DFT results

Compound	Symmetry	Case	Method	Result
scheelite-type SrMoO4	-	substitutional lithium on the strontium site (LiSr)	r²SCAN with HSE06 band edges	ZPL of the conduction-band-to-defect transition (initial charge state 0) 4.15 eV; d_FC (electron capture, initial charge state 0) 1.29 eV; mean energy of the phonons coupled to electron capture by a center of charge 0 63 meV; Huang–Rhys factor S (lower bound, electron capture, q = 0) 20.6; classical barrier for nonradiative electron capture in the 0 charge state 1.59 eV; emission peak energy for radiative electron capture in charge state 0 2.86 eV
Nb2S9	P-1, no. 2	substitutional bromine on the sulfur site (BrS), 2i site at (0.4, 0.09, 0.21)	r²SCAN+rVV10 with HSE06 band edges	number of singly occupied orbitals in the 0 charge state 1; number of singly occupied orbitals in the -1 charge state 0.00